Simulation summary

compound & system & functional & remark & result \\
\hline
rock-salt MgO & Hᵢ-Vac_O, charge +1, Oh symmetry & HSE06 at r2SCAN's lattice & the H fills the vacancy & average H–Mg bond length over 6 bonds to the defect H 2.201 Å \\
polar orthorhombic (Pca21) HfO2 with Lu on 12.5% of the cation sites and Nb on 12.5% of the cation sites & stress-free, one quasi-random Hf24Lu4Nb4O64 cell & r2SCAN & not checked against measurements & average high-frequency dielectric constant ε_∞ 4.88 \\
Co atom dissolved interstitially in amorphous Si₃N₄ & mean of per-cell minimum-energy sites & HSE06 on r2SCAN geometries & not checked against measurements; a learned potential made the glass; the guest binds to a flaw of the glass in some cells; this method may prefer other sites & (0/−) defect level above the top of the valence band 2.72 eV \\
P21/c monoclinic Hf₀.₅Zr₀.₅O₂ with 6.25% Gd and 3.12% Si cation-site substitution and 1.56% compensating O-site vacancies & σ = 0, single SQS configuration, Zr₁₅Hf₁₄Gd₂SiO₆₃ & HSE06 on r2SCAN+rVV10 geometries & not checked against measurements; 4f levels left out & theoretical energy gap (counting any defect levels) 5.5 eV \\